{"compound": "Ga1 Pd4 Sn1", "space_group": "Pnma", "method": "r²SCAN", "V/N [Å3/atom]": 16.0}